crystal	space group	case	method	remark	mean electron mass [m_e]
BaBi2O6	C2/c, no. 15	-	DFT-PBEsol	doubtful: it relaxed to a cell whose proportions differ from the given one's by over 8%	0.43
C4Cl6	C2/m, no. 12	3 GPa	vdW-DF3-opt1	doubtful	1.07